{"formula": "InGaZnO4 (amorphous, low density, 5.53 g/cm³)", "case": "Zn atom (bonded to 4 O; 2.66 Å from the defect) at interstitial H (charge -1; as H on metal; nearest metals In at 1.7 Å, Zn at 2.7 Å, In at 2.7 Å, Zn at 3.9 Å and Ga at 3.9 Å)", "xc": "DFT (r2SCAN)", "remark": "such values missed their lab check; a learned potential made the glass; usually not the lowest form at this charge; includes a lasting rearrangement of the glass", "quadrupole coupling C_Q of ⁶⁷Zn [MHz]": 32.8, "field-gradient asymmetry η": 0.56}